Calculated properties

α-cristobalite SiO₂(101) with a single-silanol surface concentration of 4.9 × 10¹⁴ cm⁻², reaction In-O-H* + Ti(OMe)4 → In-O-Ti(OMe)3* + MeOH (next cycle's ligand exchange; following O-H* + InMe3 → O-InMe2* + CH4 and then O-InMe2* + H2O → O-InMe(OH)* + CH4 and then O-InMe(OH)* + H2O → O-In(OH)2* + CH4; the grafted In is bonded to one O and one OH of the surface), 1.63 nm² surface cell by r2SCAN+rVV10 (remark: not checked against measurements; the starting surface has a lower form) => adsorption energy before reaction (negative if bound) -2.12 eV, reaction energy (from the separated reactants to the separated products) -0.47 eV, reaction energy (from the separated reactants to the separated products, at the best site found) -0.93 eV, reaction energy (from the separated reactants to the adsorbed products, before desorption) -1.67 eV, desorption energy of the gaseous product 1.20 eV